First-principles data

With r2SCAN with HSE06 band edges, we obtain for a titanium vacancy defect in tetragonal perovskite TiPbO3 a (+1/0) thermodynamic transition level above the valence band edge of 0.23 eV, a (+1/0) thermodynamic transition level below the conduction band edge of 2.84 eV, a (0/-1) thermodynamic transition level above the valence band edge of 0.41 eV and a (0/-1) thermodynamic transition level below the conduction band edge of 2.65 eV.
Calculations on As on Ge's site in orthorhombic GeS2 [Fdd2] (site 8a at 0 0 0) with r2SCAN+rVV10 with HSE06 band edges yield a (+1/0) thermodynamic transition level above the valence band edge of 1.59 eV, a (+1/0) thermodynamic transition level below the conduction band edge of 1.93 eV, a (0/-1) thermodynamic transition level above the valence band edge of 1.99 eV and a (0/-1) thermodynamic transition level below the conduction band edge of 1.54 eV.
Calculations on a silicon antisite on the beryllium site in clinobarylite (Be2BaSi2O7) with r2SCAN with HSE06 band edges (remark: further charges may be stable) yield a (+2/0) thermodynamic transition level above the valence band edge of 5.22 eV, a (+2/0) thermodynamic transition level below the conduction band edge of 2.42 eV, a (0/-2) thermodynamic transition level above the valence band edge of 6.60 eV and a (0/-2) thermodynamic transition level below the conduction band edge of 1.04 eV.
Calculations on potassium-site promethium in K4B10O19H4 [C2/c] (crystallographic site 8f, atomic coordinates (0.22, 0.39, 0.35)) with r2SCAN with HSE06 band edges (remark: 4f levels left out) yield a (+2/+1) thermodynamic transition level above the valence band edge of 4.04 eV, a (+2/+1) thermodynamic transition level below the conduction band edge of 2.97 eV, a (+1/0) thermodynamic transition level above the valence band edge of 5.14 eV, a (+1/0) thermodynamic transition level below the conduction band edge of 1.87 eV, a (0/-1) thermodynamic transition level above the valence band edge of 5.73 eV and a (0/-1) thermodynamic transition level below the conduction band edge of 1.28 eV.
With HSE, we obtain for a platinum interstitial in Li2PtI6O18 [P3] (remark: further charges may be stable) a (+4/+3) thermodynamic transition level above the valence band edge of 0.72 eV, a (+4/+3) thermodynamic transition level below the conduction band edge of 2.81 eV, a (+3/+2) thermodynamic transition level above the valence band edge of 0.93 eV, a (+3/+2) thermodynamic transition level below the conduction band edge of 2.61 eV, a (+2/+1) thermodynamic transition level above the valence band edge of 2.07 eV and a (+2/+1) thermodynamic transition level below the conduction band edge of 1.47 eV.
With r²SCAN, we obtain for Al on La's site next to Zr on La's site in hexagonal La2O3 [P-3m1] a (+1/-1) thermodynamic transition level above the valence band edge of 3.92 eV.
With r2SCAN with HSE06 band edges, we obtain for an aluminum antisite on the germanium site in AlTlGeS3 [P2_1/m] (remark: further charges may be stable) a (+1/-1) thermodynamic transition level above the valence band edge of 0.50 eV and a (+1/-1) thermodynamic transition level below the conduction band edge of 0.61 eV.
With HSE, we obtain for hydrogen in an interstitial position in Zn4P6ON12 [I-43m] a (+1/-1) thermodynamic transition level above the valence band edge of 3.18 eV and a (+1/-1) thermodynamic transition level below the conduction band edge of 1.46 eV.
With HSE, we obtain for N on O's site in Sm2Ti2O5S2 [I4/mmm] (site 8g at 0 0.5 0.1) (remark: 4f levels left out) a (0/-1) thermodynamic transition level above the valence band edge of 0.00 eV and a (0/-1) thermodynamic transition level below the conduction band edge of 1.98 eV.
With HSE, we obtain for praseodymium-site zirconium in Pr3Rb3P4S16 [P-1] (Wyckoff position 2i (0.27, 0.98, 0.53)) (remark: 4f levels left out) a (+1/0) thermodynamic transition level above the valence band edge of 2.11 eV and a (+1/0) thermodynamic transition level below the conduction band edge of 1.16 eV.
Calculations on a vacancy of O next to interstitial H in β-Ga2O3 [C2/m] with PBE0 (remark: the atom fills the vacancy) yield a (+3/+1) thermodynamic transition level above the valence band edge of 2.64 eV.
With r2SCAN+rVV10 with HSE06 band edges, we obtain for Sb on Sn's site in Ag2CdSnS4 [Pc] (remark: further charges may be stable) a (+1/-1) thermodynamic transition level above the valence band edge of 1.05 eV and a (+1/-1) thermodynamic transition level below the conduction band edge of 0.53 eV.